Simulation summary

KGdP2O7·2H2O [P2_1/c, monoclinic] was studied in r2SCAN meta-GGA, where its calculated Eg equals 5.07 eV.
Within HSE06 hybrid DFT, NaAgGaF6 [P4_2nm, tetragonal] is found to have a calculated Eg of 2.48 eV.
Within HSE06 hybrid DFT, yttrium oxide nitrate (YO(NO3)) [Aem2, orthorhombic] is found to have a calculated Eg of 4.65 eV.
Within HSE06 hybrid DFT, BaFe2Si2O7 [P2_1/c, monoclinic] is found to have a calculated Eg of 3.33 eV.
Hf2TiO6 [P4_2/mnm, tetragonal] was studied in HSE06 hybrid DFT, where its calculated Eg equals 4.31 eV.
Within HSE06 hybrid DFT, C16H13N3O3 [R3, rhombohedral] is found to have a calculated Eg of 3.81 eV.
Within HSE06 hybrid DFT, Ni3Rh3Se8 [R-3m, rhombohedral] is found to have a calculated Eg of 0.00 eV.
CsCu3O2 [P-3m1, trigonal] was studied in HSE06 hybrid DFT, where its calculated Eg equals 2.79 eV.
Rb3KSb2O5 [Cm, monoclinic] was studied in r2SCAN meta-GGA, where its calculated Eg equals 3.34 eV.
Within HSE06 hybrid DFT, Au2PuCl6 [C2/c, monoclinic] is found to have a calculated Eg of 0.31 eV.
K3MnCl7 [P4/mbm, tetragonal] was studied in r²SCAN+U+rVV10, where its calculated Eg equals 1.19 eV.
Within HSE06 hybrid DFT, C16H14IN5 [P2_1, monoclinic] is found to have a calculated Eg of 4.63 eV.
Mg7Zr [Fm-3m] was studied in r2SCAN meta-GGA, where its calculated Eg equals 0.00 eV.
Within HSE06 hybrid DFT, CaAg2MnBr6 [R-3] is found to have a calculated Eg of 4.04 eV.
CaAu2SiTe4 [I222] was studied in HSE06 hybrid DFT, where its calculated Eg equals 1.04 eV.
Sr2CeNpN4 [P2/m, monoclinic] was studied in HSE06 hybrid DFT, where its calculated Eg equals 0.93 eV.
Within r2SCAN meta-GGA, YTi2Si2 [I4/mmm, tetragonal] is found to have a calculated Eg of 0.00 eV.
Within HSE06 hybrid DFT, sodium carbodiimide (Na2CN2) [C2/m, monoclinic] is found to have a calculated Eg of 4.52 eV.
C13H11CdNO7 [P-1] was studied in HSE06 hybrid DFT, where its calculated Eg equals 3.92 eV.
PuTeCl [P2_1/m, monoclinic] was studied in HSE06 hybrid DFT, where its calculated Eg equals 1.87 eV.
Tl3CeDy2S6 [C2/m, monoclinic] was studied in HSE06 hybrid DFT (remark: 4f levels left out), where its calculated Eg equals 2.28 eV.
MgGaAs [C2] was studied in r2SCAN meta-GGA, where its calculated Eg equals 0.33 eV.
Within HSE06 hybrid DFT, Li2NpF8 [I4/mmm] is found to have a calculated Eg of 3.15 eV.
tetragonal spinel magnesium manganese(III) oxide was studied in HSE06 hybrid DFT, where its calculated Eg equals 3.14 eV.